Computed values

ordered Ga0.25Al0.75P (space group Amm2, #38), neutral P monovacancy (next to 4 Al), 32-atom cell, chemical potentials of the pure elements by DFT (LDA) (remark: doubtful: it includes the strain energy of another functional's geometry) => defect formation enthalpy ΔHf 4.29 eV
In3PdZr12 (space group P4/mmm, #123) by BLYP (remark: doubtful: it includes the strain energy of another functional's geometry) => ΔEf -0.19 eV/atom
La3Co3Sb (space group P63/m), (0001) surface, 10.6 Å film by DFT-r2SCAN (remark: doubtful) => work function 2.81 eV
RhTi3 (space group Cmcm, #63) by r2SCAN+SOC (remark: doubtful: it includes the strain energy of another functional's geometry) => ΔEf -0.47 eV/atom
ordered Rb0.6Li0.4I (space group Immm, #71), Cl-for-I substitution (4-fold site), 1 of 25 replaced by HISS => calculated largest eigenvalue gap in the neighborhood of the Fermi level 4.893 eV, calculated E_gap (HOMO-LUMO) 4.893 eV
AuPd3YB (space group P6/mmm, #191), Hf-for-Y substitution (18-fold site), 1 of 6 replaced by DFT-r2SCAN => ΔE_sub 1.79 eV
B7P4AsSb2 (space group Cm) by DFT-r2SCAN => unit-cell parameter a 14.77 Å, lattice constant b 3.369 Å, c-axis length 8.269 Å
CdAg2GeSe3Te (space group Cm, #8) by DFT-HSE06 => cell volume per atom 28.0 Å3/atom